Calculated properties

According to RPBE, cubic ordered Mo0.75W0.25 (Fm-3m) (remark: doubtful: it includes the strain energy of another functional's geometry) has a ΔH_mix from the Im-3m end members Mo and W of 6.286 meV per atom.